Simulation summary

crystal & symmetry & experiment & functional & compression modulus [GPa] \\
\hline
3R-WS2 & R3m & WS2 (P63/mmc): bulk modulus 61 GPa & GFN1-xTB (tight binding) & 62 \\
S (sulfur) & P3$_{1}$21, trigonal & S (orthorhombic, Fddd): bulk modulus 7.7 GPa & DFT-LDA & 23 \\